DFT results

Crystal  Symmetry  System  Functional  Remark  Result
Au2HgSiS2Se2  C2  on the lattice of Ag2HgSiS2Se2  r2SCAN meta-GGA  -  mean nearest-neighbor separation 2.288 angstrom; ⟨d⟩ from the Au site to its 4 NNs 2.672 angstrom
L12 Ni3Co  -  (001) biaxial strain, ε = +0.8%  SOGGA  without LO-TO splitting  top zone-centre optical mode 296 cm⁻¹
NaLiAu2F8  C2/m  (001) biaxial strain, ε = +3.6%  SevenNet-0 (machine-learned potential)  -  cell volume per atom 15.8 A^3/atom
LaPt2Ge2  I4/mmm  -  DFT (PBEsol)  -  softest optical mode frequency at q = 0 (negative if unstable) -55.38 cm⁻¹